Simulation summary

hydroxylated m-HfO₂(-111) with terminal and bridging OH coverages of 2.3 and 2.3 nm⁻², C atom (in C16H41HfN4; bonded to 2 H, N and C; C-N 1.47 Å, C-C 1.52 Å; one of 5 alike) of reacted Hf(NEt2)4 (turned into C16H41HfN4 (with H from the slab, on O)), coverage 0.57 per nm² | r²SCAN on r²SCAN+rVV10 geometries (remark: other products may be lower) | Bader charge of C (ground state): 0.37 e | Bader charge of C (with the core hole, counting its charge): -0.72 e | adsorbate's gain of Bader electrons with the core hole (which overstates the charge transfer): 0.11 | range of the initial-state C 1s shifts over the like atoms (highest less lowest): 0.19 eV
PtAl2 (Fm-3m), Cd migration by the vacancy mechanism, on Al's site, paired with a vacancy of Al | optB86b-vdW on r²SCAN geometries (remark: not checked against measurements; activation energies built on it missed their lab check) | migration barrier (in all three dimensions): 0.90 eV | top of the highest hop in which the guest moves (above the lowest guest-vacancy pair): 0.48 eV
InGaZnO₄ in the amorphous state, Zn atom (bonded to 4 O; to 5 O without the defect; 2.41 Å from the defect) at an O vacancy with one H 2.3 Å away (charge +1; as H on metal; the missing O was bonded to 1 In, 1 Ga and 2 Zn; the metals nearest to the vacant site are Ga at 2.0 Å, Zn at 2.2 Å, Zn at 2.4 Å, In at 3.0 Å and Ga at 3.1 Å) | HSE06 on r²SCAN geometries (remark: such values missed their lab check; a learned potential made the glass) | quadrupole coupling C_Q of ⁶⁷Zn: 29.0 MHz
amorphous indium-gallium oxide (1:5 In:Ga), O atom (bonded to 1 In and 3 Ga; 2.41 Å from the defect) at interstitial H (charge -1; as a hydroxyl; nearest metals Ga at 2.5 Å, In at 2.7 Å, Ga at 2.7 Å, Ga at 2.9 Å and Ga at 2.9 Å) | HSE06 on r²SCAN geometries (remark: such values missed their lab check; a learned potential made the glass; metals trap two of the electrons, and in HSE06 such forms are almost never as stable as charge +1; the sign means little, as η is near 1) | quadrupole coupling C_Q of ¹⁷O: -2.07 MHz
gas-phase dissociative ionization e⁻ + BBr3(PMe3) → BBr3 + PMe3⁺ + 2 e⁻ | CCSD(T)//ωB97X-D3(BJ) (remark: not checked against measurements) | thermochemical threshold energy at 0 K: 9.40 eV
C-type (bixbyite) In₂O₃(111) without adsorbates, O atom (bonded to Mo, and to In of the surface) of intact adsorbed MoO2Cl2, coverage 0.56 per nm² | r²SCAN ΔSCF on r²SCAN+rVV10 geometries (remark: its lab check passed, but had no case like this; at best metastable, as a reacted form is lower; less sure, as electrons probably drifted into a level that the hole pulls down) | core-level O 1s binding energy (from the vacuum level of the adsorbate-free surface, calibrated to one measured line): 536.44 eV | core-level O 1s binding-energy shift (relative to the substrate's own line): 1.50 eV | final-state (screening) part of the O 1s shift (relative to the substrate's own line): 0.09 eV
HBr adsorbed on hydroxylated α-Al2O3(1-102), with 4.1 terminal OH and 4.1 bridging OH per nm², coverage 0.82 per nm², reacted: split into Br (on Al) and H (on O), 1 Br-H bond opened | HSE06-D3//r²SCAN+rVV10 (remark: not checked against measurements; other products may be lower) | reactive adsorption energy from the gas (negative if exothermic): -2.23 eV
CaMgSi₂O₆ in the amorphous state, reaction Mg-O + NH3 → Mg-NH2 + H-O of one molecule with one Mg-O bond, at one 1.96 Å bond picked as typical, with the attacked Mg bonded to 4 O, and the leaving O to 1 Si, 1 Mg and 1 Ca at angles of 104° and 127° to the bond | r²SCAN+rVV10 (remark: barely checked against measurements; a learned potential made the glass; other bonds change too; probably about 0.2 eV too low, to judge by coupled cluster on molecules; the search is unsure in glasses with a metal; the attacked bond doesn't fully break) | transition-state energy (relative to the free gas and the empty glass): 1.67 eV
Hf (P6₃/mmc, hexagonal), molybdenum on a hafnium site at an I2-type (0001) stacking fault | DFT (r2SCAN) | distance from Mo to its nearest atom (on the site nearest the fault plane): 3.076 Å | distance from Mo to its nearest atom (far from the fault): 2.879 Å | relaxation volume (far from the fault): -6.9 Å³
argon at the Mo(110)//bcc Ta(110) coincidence interphase boundary, one solute atom per 0.63 nm², matched at 9:8 surface cells, rotated by 19.5°, Ta strained by 1.1% and 1.1% | DFT (r2SCAN) (remark: not checked against measurements; an idealized interface, with no sites tried inside the Ta; an atom of the conductor has entered the other material) | free-surface segregation energy from a substitutional site in bulk Mo (negative if bound) (solute on the Mo fracture surface): -9.65 eV
Si(100)-(2×1), with one H on each dimer atom, band of the C-C stretch of CH3 bonded to C (mixed with the wag of CH2 bonded to C and Si; one mode per cell) at the reacting site after the step Si-H* + Si(nPr)(OMe)3 → Si-Si(nPr)(OMe)2* + MeOH, 1.2 nm² cell | r²SCAN+rVV10 (remark: not checked against measurements; the product may have lower forms) | infrared intensity (per cell, field normal to the surface): 0.0 km/mol
TiO₂ in the amorphous state, one N2 molecule, at one cell's bottleneck, in a ring of 6 Ti and 6 O atoms, centred 1.52 Å from the nearest atom of the undisturbed glass, closest contact N to Ti 2.09 Å, at the transition state | r²SCAN+rVV10 (remark: a learned potential made the glass; bonds of the glass change; one of the path's saddles is unconfirmed, so the barrier may be too low; a lower path may be missing) | Bader charge of the molecule: -0.18 e | bond length in the molecule: 1.114 Å | largest displacement of an atom of the glass: 0.94 Å | strain energy of the glass: 2.43 eV